Simulation summary

Task: estimate the DFT-r2SCAN result for the (311) surface of Mg2Pd2Ga (C2/c).
Answer: WF 4.0 eV

Q: What does DFT-r2SCAN give for TbHI2 (No. 160) (remark: 4f moments left out)?
A: The net magnetic moment μ is 0.0 μB/atom.

Task: estimate the derived from Eliashberg theory (on r2SCAN's linear response, with PBEsol's spin-orbit correction) result for Nb8Re (I4/mmm).
Answer: μ₀H_c(0 K) 200 mT

Task: estimate the DFT-r2SCAN result for the (031) surface of RuIr2 (No. 71).
Answer: WF 5.3 eV